DFT results

DFT-r2SCAN gives CaNiGe3 [No. 107] a reflectance dip wavelength of 670 nm and a reflectivity at the dip wavelength of 52 %.
DFT-r2SCAN predicts that Hf3Ni4Si2 [No. 189] has a reflectance dip wavelength of 420 nm and a reflectivity at the dip wavelength of 43 %.
DFT-r2SCAN predicts that BaPd6Ga12 [R-3m] has a reflectance dip wavelength of 570 nm and a reflectivity at the dip wavelength of 60 %.
DFT-r2SCAN predicts that TaPd4In [No. 12] has a reflectance dip wavelength of 460 nm and a reflectivity at the dip wavelength of 50 %.